HBr on the clean rutile GeO2(110) surface, coverage 0.93 per nm², reacted: split into Br (on Ge) and H (on O), 1 Br-H bond opened; ωB97M-V//r²SCAN+rVV10 (remark: not checked against measurements; depends on the slab's thickness); reactive chemisorption energy, gas-phase reference (negative = exothermic): -1.92 eV
the aqueous oxidation of the Ge-Ge bond of Ge(GeH3)(OH)F-GeH3 (a cluster model of germanium) by H2O2, 3 further explicit waters, etchant at 1 mol/L, multistep oxidation; r²SCAN-D4/SMD//B3LYP-D4 (remark: this method missed its lab check; the change with temperature is unreliable; ωB97M-V's barriers for Ge and SiGe are far above those from measured etch rates); per-bond log10 TST rate (rate in s⁻¹) for 1 M etchant at T = 80 °C: 0.9
HfO2(-111) (monoclinic, fluorinated, F coverage 18.3 nm⁻²), surface F atom (bonded to 2 Hf; level with the adsorbate-free surface's top heavy atom; one of 2 alike) beside intact adsorbed HfCp(NMe2)3, surface concentration Γ = 0.76 nm⁻²; r²SCAN+rVV10 (remark: the surface is metastable, as it has a lower form; a bond of the surface opens); shortest F–Hf bond length: 2.11 Å; maximum bond distance r_max(F–Hf): 2.14 Å
bare Au(111), ordered monolayer of the alcohol C12H26O (R-OH → RO* + ½ H2, R = dodecyl); BEEF-vdW on rev-vdW-DF2 geometries (remark: not checked against measurements; without the herringbone reconstruction; a small difference, which magnifies errors); grafting energy per additional molecule between grafting densities of 3.92 and 4.58 nm⁻² (negative = favourable): -0.2 eV; grafting energy per additional molecule between grafting densities of 4.58 and 5.49 nm⁻² (negative = favourable): 1.1 eV